Computed values

Q: What does rev-vdW-DF2 give for NiPtO4 (#10)?
A: The energy of mixing from NiO2 and PtO2 in the P-3m1 structure is 21.45 meV/atom.